SrCaRh2Zn (No. 44) by DFT-r2SCAN -> resistivity times mean free path along worst axis 29.8 ×10⁻¹⁶ Ω m²